Computed values

chalcopyrite silver aluminum telluride, at 2 GPa
functional: DFT (PBEsol)
lowest zone-centre optic mode frequency (negative when imaginary): 26.29 cm⁻¹
lattice thermal conductivity at 300 K, averaged over x, y and z: 1.866 W m⁻¹ K⁻¹
phonon thermal conductivity κph in the plane normal to c at 300 K: 1.944 W m⁻¹ K⁻¹
phonon thermal conductivity along the c-axis at 300 K: 1.710 W m⁻¹ K⁻¹
Tr(κL)/3 at 300 K with zero isotopic mass variance: 1.876 W m⁻¹ K⁻¹